GeP in P-3m1, free-standing 2D crystal, 3 monolayers / TASK / conduction band minimum below the vacuum level: 4.28 eV
ordered SnS0.5Se1.5 in Pmn21, free-standing 2D crystal, 1 monolayer / LDA (remark: doubtful) / conduction band minimum below the vacuum level: 5.28 eV